We ran r²SCAN on ordered MgHf₀.₅Ti₀.₅O₃ [No. 25] (remark: doubtful) and found that its hole mass (harmonic mean over directions) is 1.671 m_e.